Relaxed structures from a DFT study of interstitial H at the Si core of the 30° Shockley partial in SiC (F-43m)

They can include metastable forms and reference structures, such as a clean host or a free molecule. Learned potentials proposed many of the starting structures, and made any amorphous part.

The defect in the dipole's cell (C288HSi288, charge +1), relaxed in r2SCAN:
577
Lattice="16.4965 -15.1155 0.7512 15.6266 15.1155 -0.6638 0 0 12.3218" pbc="T T T"
C 9.608 7.229 -0.273
Si 20.337 5.35 -0.166
C 20.321 7.226 -0.171
Si 11.404 7.851 -0.189
Si 22.091 7.861 -0.227
C 11.423 9.749 -0.169
C 16.853 2.197 -0.053
Si 13.271 2.824 -0.091
Si 18.613 2.832 -0.079
C 13.223 4.71 -0.142
C 18.572 4.714 -0.123
Si 15.002 5.337 -0.121
C 14.986 7.224 -0.132
Si 16.766 7.85 -0.128
C 16.771 9.736 -0.104
Si 13.221 10.369 -0.108
Si 18.549 10.362 -0.123
C 18.569 12.247 -0.071
Si 11.667 0.3 0.041
Si 16.934 0.312 0.033
C 13.267 12.262 -0.038
Si 15.069 12.897 -0.019
C 9.974 -0.363 0.115
Si 9.988 -2.252 0.229
Si 20.628 -2.193 0.179
C 22.52 -5.333 0.318
C 24.323 -2.763 0.332
Si 8.253 -4.815 0.366
Si 24.314 -4.69 0.386
C 8.273 -2.995 0.36
C 6.463 -5.393 0.454
Si 4.707 -2.234 0.547
Si 26.153 -2.197 0.638
C 4.735 -0.338 0.658
Si 3.049 0.319 0.744
C 31.68 -0.322 0.845
C 26.31 -0.296 0.916
Si 29.929 0.32 0.895
C 3.237 2.21 0.914
Si 5.059 2.82 0.974
Si 26.537 2.902 1.125
C 5.098 4.713 1.058
C 24.756 2.341 1.235
C 26.546 4.766 1.165
Si 6.904 5.317 1.19
Si 8.708 7.869 1.241
C 7.368 -0.502 1.259
Si 24.719 0.523 1.27
C 8.785 2.145 1.317
C 10.525 4.701 1.329
Si 22.993 5.388 1.288
C 22.985 7.252 1.298
Si 10.565 2.808 1.385
Si 21.265 2.851 1.4
C 15.903 4.71 1.427
C 21.236 4.729 1.367
Si 12.313 5.333 1.381
Si 17.675 5.34 1.417
C 12.304 7.225 1.365
C 17.657 7.223 1.407
Si 14.092 7.85 1.405
Si 19.431 7.851 1.379
C 14.106 9.741 1.431
C 19.43 9.731 1.399
Si 15.893 10.368 1.447
C 23.096 -0.303 1.478
C 14.18 2.195 1.473
C 19.516 2.205 1.467
Si 15.949 2.826 1.474
C 15.934 12.259 1.508
Si 17.722 12.894 1.496
C 12.525 -0.326 1.62
C 17.847 -0.318 1.587
Si 9.001 0.268 1.571
Si 14.278 0.309 1.584
Si 19.597 0.321 1.555
C 14.4 -12.902 1.692
Si 16.188 -12.271 1.671
C 16.231 -10.381 1.731
Si 18.019 -9.754 1.742
Si 16.22 -4.719 1.739
C 16.174 -2.834 1.689
Si 12.609 -2.21 1.706
Si 17.941 -2.204 1.686
Si 12.695 -9.733 1.777
C 12.691 -7.856 1.796
C 18.032 -7.863 1.765
Si 14.466 -7.23 1.765
Si 19.82 -7.239 1.801
C 14.446 -5.347 1.753
C 19.812 -5.346 1.782
Si 10.888 -4.734 1.816
Si 21.598 -4.715 1.83
C 10.855 -2.853 1.781
C 21.561 -2.82 1.765
Si 7.359 -2.304 1.841
Si 23.339 -2.167 1.784
C 23.415 -7.886 1.919
Si 9.136 -7.246 1.896
C 9.125 -5.38 1.909
C 25.219 -5.33 1.965
Si 5.575 -4.763 2.009
C 5.589 -2.893 2.037
Si 27.025 -4.73 2.111
Si 5.798 0.274 2.114
C 27.062 -2.826 2.186
Si 28.883 -2.218 2.26
C 2.189 -0.326 2.276
Si 0.445 0.316 2.325
C 29.009 -0.319 2.413
Si 27.285 0.343 2.508
C 5.989 2.153 2.505
C 27.37 2.232 2.645
Si 25.665 5.386 2.731
H 24.748 0.489 2.777
Si 7.817 2.743 2.781
Si 23.884 2.932 2.824
C 7.813 4.663 2.767
C 23.885 4.781 2.814
Si 9.607 5.318 2.841
C 9.608 7.228 2.808
C 22.165 2.225 2.943
C 13.219 4.706 2.939
Si 20.339 5.352 2.914
C 14.987 7.223 2.948
C 20.323 7.23 2.908
Si 11.404 7.852 2.891
Si 22.093 7.869 2.852
C 11.42 9.752 2.911
Si 22.229 0.347 3.039
C 11.482 2.183 2.967
C 16.856 2.197 3.025
Si 13.264 2.819 2.992
Si 18.615 2.833 3.001
C 18.574 4.715 2.956
Si 15.001 5.335 2.959
Si 16.768 7.852 2.952
C 16.777 9.74 2.976
Si 13.218 10.37 2.973
Si 18.558 10.367 2.957
C 13.259 12.264 3.043
C 18.6 12.258 3.007
C 15.192 -0.321 3.129
C 20.503 -0.311 3.123
Si 11.584 0.302 3.134
Si 16.942 0.312 3.111
Si 15.06 12.896 3.062
C 17.06 -12.904 3.2
Si 18.858 -12.275 3.212
C 13.511 -2.841 3.246
Si 15.271 -2.206 3.217
C 9.79 -0.344 3.216
Si 13.533 -12.261 3.251
C 13.566 -10.375 3.303
C 18.905 -10.384 3.283
Si 20.703 -9.764 3.339
Si 15.349 -9.747 3.28
C 15.355 -7.86 3.302
Si 11.803 -7.234 3.349
Si 17.137 -7.234 3.302
C 11.786 -5.358 3.341
C 17.121 -5.346 3.288
Si 13.552 -4.723 3.294
Si 18.902 -4.721 3.305
C 18.857 -2.831 3.25
Si 9.944 -2.219 3.314
Si 20.63 -2.199 3.266
C 10.032 -7.869 3.409
C 20.721 -7.865 3.355
Si 22.516 -7.242 3.432
C 22.522 -5.329 3.399
C 24.328 -2.745 3.414
C 6.455 -5.375 3.534
Si 8.217 -4.735 3.452
Si 24.317 -4.684 3.468
C 8.179 -2.819 3.452
Si 4.768 -2.243 3.623
Si 26.176 -2.193 3.734
C 4.947 -0.35 3.714
Si 3.148 0.303 3.806
C 31.653 -0.322 3.926
Si 29.909 0.321 3.984
C 3.261 2.198 3.987
Si 5.074 2.809 4.047
C 26.411 -0.312 4.064
C 5.104 4.708 4.131
Si 26.548 2.91 4.228
Si 24.791 0.523 4.278
C 26.55 4.771 4.252
Si 6.906 5.316 4.267
Si 8.708 7.869 4.321
C 8.751 2.126 4.417
C 24.779 2.341 4.363
C 10.517 4.692 4.411
C 21.234 4.729 4.445
Si 22.991 5.391 4.372
C 12.302 7.222 4.444
C 22.984 7.254 4.372
C 19.512 2.205 4.546
Si 10.551 2.795 4.472
Si 21.261 2.851 4.489
C 15.903 4.71 4.507
Si 12.31 5.328 4.462
Si 17.675 5.34 4.497
C 17.657 7.222 4.488
Si 14.092 7.849 4.484
Si 19.43 7.85 4.46
C 14.106 9.74 4.509
C 19.428 9.728 4.483
Si 15.894 10.368 4.525
C 23.19 -0.279 4.633
Si 14.282 0.308 4.645
Si 19.588 0.321 4.643
C 14.182 2.194 4.551
Si 15.95 2.825 4.553
C 15.935 12.259 4.581
Si 17.724 12.895 4.567
C 12.532 -0.328 4.667
C 17.84 -0.318 4.668
C 14.393 -12.901 4.772
Si 16.183 -12.269 4.752
C 16.229 -10.38 4.811
Si 18.017 -9.751 4.823
C 18.032 -7.861 4.846
Si 14.467 -7.229 4.848
C 14.446 -5.347 4.836
Si 16.22 -4.719 4.821
C 10.856 -2.858 4.835
C 16.172 -2.834 4.772
C 21.572 -2.811 4.848
Si 12.609 -2.213 4.774
Si 17.939 -2.204 4.768
Si 8.928 0.261 4.823
Si 12.697 -9.731 4.862
C 12.692 -7.854 4.88
Si 19.821 -7.237 4.882
C 19.814 -5.342 4.863
Si 10.889 -4.737 4.883
Si 21.602 -4.71 4.912
Si 23.36 -2.164 4.888
C 23.416 -7.887 4.998
Si 9.136 -7.248 4.957
C 9.126 -5.384 4.954
C 25.219 -5.33 5.045
Si 5.572 -4.768 5.1
C 5.577 -2.902 5.149
Si 7.336 -2.297 5.102
Si 27.025 -4.732 5.197
C 27.062 -2.836 5.28
Si 28.883 -2.216 5.349
C 2.202 -0.324 5.32
Si 0.452 0.316 5.381
Si 5.721 0.291 5.367
C 29.019 -0.319 5.518
Si 27.286 0.338 5.616
C 5.956 2.178 5.603
C 7.34 -0.49 5.682
C 27.384 2.231 5.734
C 7.807 4.672 5.848
Si 25.657 5.395 5.814
Si 7.798 2.758 5.872
Si 23.88 2.93 5.914
C 23.878 4.788 5.894
Si 9.604 5.32 5.923
C 9.608 7.229 5.888
Si 22.091 7.861 5.932
C 11.499 2.185 6.045
C 22.155 2.229 6.022
C 13.223 4.71 6.019
C 18.572 4.714 6.037
Si 15.002 5.337 6.039
Si 20.337 5.349 5.995
C 14.986 7.223 6.028
C 20.321 7.226 5.988
Si 11.405 7.85 5.972
Si 16.766 7.85 6.032
C 11.424 9.747 5.992
Si 18.549 10.362 6.037
Si 22.231 0.348 6.132
C 16.853 2.196 6.107
Si 13.271 2.824 6.07
Si 18.613 2.832 6.083
C 16.771 9.736 6.056
Si 13.221 10.367 6.053
C 18.569 12.247 6.089
C 13.27 12.26 6.122
Si 15.071 12.896 6.142
C 15.175 -0.32 6.211
C 20.494 -0.306 6.189
Si 11.667 0.299 6.202
Si 16.934 0.311 6.192
C 17.063 -12.904 6.274
Si 13.536 -12.261 6.338
Si 18.862 -12.276 6.286
C 13.501 -2.836 6.327
C 18.856 -2.831 6.329
Si 15.264 -2.205 6.298
Si 20.627 -2.192 6.345
C 9.974 -0.363 6.276
C 13.569 -10.374 6.385
C 18.907 -10.385 6.358
Si 20.704 -9.769 6.415
Si 15.35 -9.747 6.362
C 15.356 -7.861 6.383
C 20.722 -7.869 6.434
Si 11.799 -7.228 6.431
Si 17.137 -7.234 6.383
C 11.777 -5.35 6.422
C 17.122 -5.347 6.369
Si 13.547 -4.719 6.375
Si 18.902 -4.72 6.385
Si 9.988 -2.252 6.39
C 10.023 -7.851 6.49
Si 22.516 -7.245 6.512
C 22.519 -5.334 6.48
Si 8.253 -4.815 6.527
C 8.273 -2.995 6.521
C 24.321 -2.763 6.499
C 6.463 -5.393 6.612
Si 24.314 -4.689 6.551
Si 4.707 -2.234 6.708
Si 26.151 -2.18 6.812
C 4.736 -0.338 6.818
Si 3.049 0.318 6.904
C 31.688 -0.322 7.004
C 26.301 -0.284 7.105
Si 29.94 0.319 7.058
C 3.237 2.21 7.074
Si 5.059 2.82 7.135
C 5.098 4.713 7.219
Si 26.527 2.901 7.299
C 26.546 4.768 7.33
C 7.368 -0.502 7.42
C 24.751 2.352 7.42
Si 6.904 5.317 7.351
Si 8.708 7.869 7.402
C 8.785 2.145 7.478
Si 10.565 2.808 7.545
C 10.525 4.701 7.489
C 21.234 4.732 7.527
Si 12.313 5.332 7.542
Si 22.99 5.397 7.451
C 12.305 7.224 7.525
C 22.982 7.259 7.457
Si 19.431 7.852 7.54
C 14.18 2.195 7.634
C 19.512 2.206 7.629
Si 15.949 2.826 7.635
Si 21.262 2.853 7.568
C 15.903 4.71 7.588
Si 17.675 5.341 7.577
C 17.657 7.223 7.568
Si 14.093 7.85 7.566
C 14.106 9.741 7.592
C 19.43 9.731 7.559
Si 15.894 10.368 7.608
C 17.842 -0.318 7.747
C 23.087 -0.308 7.662
Si 9.001 0.268 7.732
Si 14.278 0.309 7.744
Si 19.591 0.322 7.718
C 15.935 12.259 7.669
Si 17.722 12.894 7.657
Si 16.19 -12.27 7.832
C 16.172 -2.834 7.85
Si 17.939 -2.204 7.847
C 12.524 -0.325 7.78
Si 24.726 0.533 7.754
C 14.405 -12.902 7.853
C 16.232 -10.381 7.892
Si 18.02 -9.754 7.903
Si 12.693 -9.733 7.94
C 18.032 -7.864 7.926
Si 14.466 -7.23 7.926
C 14.446 -5.347 7.914
C 19.811 -5.347 7.943
Si 16.219 -4.719 7.9
C 10.855 -2.853 7.941
C 21.556 -2.823 7.927
Si 12.609 -2.21 7.867
C 12.691 -7.855 7.958
Si 19.82 -7.24 7.962
Si 10.888 -4.733 7.977
Si 21.597 -4.715 7.992
Si 7.359 -2.304 8.001
Si 23.332 -2.163 7.952
C 23.416 -7.886 8.08
Si 9.135 -7.244 8.058
C 9.124 -5.378 8.07
C 25.221 -5.332 8.126
Si 5.576 -4.763 8.169
C 5.589 -2.893 8.197
Si 27.027 -4.73 8.271
C 27.067 -2.833 8.345
Si 5.798 0.273 8.275
Si 28.887 -2.218 8.421
C 2.192 -0.327 8.438
Si 0.448 0.315 8.487
C 29.031 -0.321 8.572
Si 27.303 0.329 8.66
C 5.989 2.153 8.666
C 27.38 2.227 8.805
Si 7.817 2.743 8.942
C 7.813 4.663 8.928
Si 25.661 5.391 8.892
Si 23.886 2.956 8.987
C 23.876 4.804 8.977
Si 9.607 5.318 9.002
C 9.608 7.227 8.969
Si 22.092 7.872 9.013
C 11.482 2.183 9.128
C 22.162 2.228 9.105
C 13.219 4.706 9.1
C 18.572 4.716 9.117
Si 15.001 5.335 9.12
Si 20.338 5.354 9.075
C 14.987 7.223 9.109
C 20.323 7.232 9.069
Si 11.404 7.851 9.051
Si 16.768 7.852 9.113
C 11.421 9.749 9.071
C 16.777 9.74 9.137
Si 13.218 10.369 9.134
Si 18.559 10.367 9.118
Si 22.218 0.338 9.207
C 16.854 2.198 9.186
Si 13.265 2.819 9.153
Si 18.612 2.834 9.162
C 13.261 12.262 9.204
C 18.601 12.258 9.168
Si 15.061 12.896 9.223
C 15.189 -0.321 9.29
C 20.485 -0.309 9.284
Si 11.584 0.302 9.295
Si 16.939 0.312 9.272
C 17.062 -12.904 9.361
Si 13.534 -12.262 9.412
Si 18.859 -12.275 9.373
C 18.906 -10.384 9.444
Si 15.349 -9.747 9.441
C 17.121 -5.347 9.449
C 13.511 -2.84 9.407
C 18.854 -2.832 9.411
Si 15.27 -2.206 9.378
Si 20.626 -2.196 9.427
C 9.79 -0.343 9.377
C 13.568 -10.375 9.463
Si 20.703 -9.764 9.5
C 15.355 -7.86 9.462
C 20.722 -7.865 9.516
Si 11.803 -7.232 9.51
Si 17.137 -7.234 9.463
C 11.786 -5.357 9.502
Si 13.552 -4.722 9.455
Si 18.901 -4.721 9.466
Si 9.944 -2.219 9.475
C 10.032 -7.864 9.57
Si 22.516 -7.242 9.592
C 22.522 -5.33 9.56
Si 8.217 -4.733 9.614
Si 24.318 -4.682 9.628
C 8.179 -2.817 9.613
C 24.331 -2.749 9.572
C 6.455 -5.372 9.695
Si 4.768 -2.243 9.784
Si 26.18 -2.19 9.886
C 4.947 -0.35 9.875
Si 3.148 0.303 9.968
C 31.659 -0.323 10.088
Si 29.917 0.319 10.142
Si 24.776 0.531 10.118
C 3.261 2.198 10.148
C 26.421 -0.317 10.199
Si 5.074 2.809 10.208
C 5.104 4.708 10.292
Si 26.541 2.909 10.379
C 26.552 4.773 10.41
Si 6.906 5.316 10.427
C 24.782 2.347 10.502
Si 22.988 5.399 10.532
C 22.982 7.26 10.536
Si 8.708 7.869 10.481
C 8.751 2.126 10.578
Si 10.551 2.795 10.633
Si 21.258 2.854 10.643
C 10.517 4.692 10.572
C 21.232 4.733 10.607
Si 12.31 5.328 10.623
C 12.302 7.222 10.605
C 17.657 7.222 10.649
Si 14.092 7.849 10.646
Si 19.43 7.85 10.622
C 19.428 9.728 10.644
C 14.182 2.194 10.712
C 19.509 2.206 10.707
Si 15.95 2.825 10.714
C 15.903 4.71 10.668
Si 17.675 5.34 10.658
C 14.106 9.74 10.671
Si 15.894 10.368 10.686
C 15.935 12.259 10.744
Si 17.724 12.895 10.729
C 12.532 -0.328 10.829
C 17.833 -0.319 10.83
C 23.199 -0.271 10.768
Si 14.282 0.309 10.807
Si 19.579 0.322 10.801
C 14.397 -12.902 10.932
Si 16.185 -12.269 10.912
C 16.171 -2.834 10.933
Si 12.609 -2.212 10.935
Si 17.937 -2.204 10.928
C 16.23 -10.38 10.972
Si 18.018 -9.751 10.984
Si 12.697 -9.73 11.02
C 12.693 -7.853 11.04
C 18.032 -7.86 11.007
Si 14.467 -7.229 11.008
Si 19.821 -7.236 11.042
C 14.446 -5.346 10.997
C 19.815 -5.342 11.023
Si 10.889 -4.736 11.044
Si 16.219 -4.719 10.982
C 10.856 -2.858 10.997
C 21.574 -2.809 11.006
Si 23.361 -2.147 11.033
Si 8.928 0.261 10.984
Si 9.135 -7.246 11.118
C 9.125 -5.382 11.115
Si 21.603 -4.708 11.071
C 23.416 -7.887 11.159
C 25.219 -5.331 11.205
Si 5.573 -4.768 11.262
C 5.577 -2.902 11.311
Si 7.336 -2.296 11.263
Si 27.026 -4.734 11.354
C 27.064 -2.839 11.435
Si 28.884 -2.215 11.508
C 2.201 -0.324 11.483
Si 0.451 0.315 11.544
Si 5.721 0.29 11.528
C 29.017 -0.319 11.673
Si 27.281 0.338 11.737
C 7.34 -0.49 11.843
C 5.956 2.178 11.764
C 27.384 2.229 11.886
Si 7.798 2.758 12.033
Si 23.884 2.929 12.038
C 7.807 4.672 12.009
C 23.879 4.787 12.05
Si 25.658 5.395 11.969
Si 9.604 5.32 12.084
C 11.499 2.185 12.206
C 22.156 2.231 12.176
C 20.492 -0.307 12.344
Si 22.225 0.348 12.254
C 17.063 -12.904 12.436
Si 18.862 -12.276 12.448
C 15.175 -0.32 12.374
Si 13.536 -12.262 12.493
C 13.569 -10.375 12.544
C 18.907 -10.385 12.519
Si 15.35 -9.747 12.522
C 15.356 -7.861 12.543
Si 17.137 -7.234 12.543
C 17.122 -5.346 12.529
Si 13.547 -4.719 12.536
Si 18.902 -4.72 12.546
C 13.501 -2.836 12.488
C 18.857 -2.831 12.49
Si 15.264 -2.205 12.459
Si 20.704 -9.768 12.576
C 20.722 -7.869 12.595
Si 11.799 -7.228 12.59
C 11.777 -5.35 12.583
C 10.024 -7.851 12.651
Si 22.516 -7.245 12.672
